First-principles data

formula	method	remark	log10 of an upper bound on the high-pressure rate constant in s⁻¹ at 200 °C	log10 of an upper bound on the high-pressure rate constant in s⁻¹ at 300 °C	log10 of an upper bound on the high-pressure rate constant in s⁻¹ at 400 °C
gas-phase reaction Zr(NH2)4 → Zr(NH2)3 + NH2	a collision-limit estimate on CCSD(T)//PBE0-D3(BJ)	not checked against measurements	-27.6	-19.8	-14.2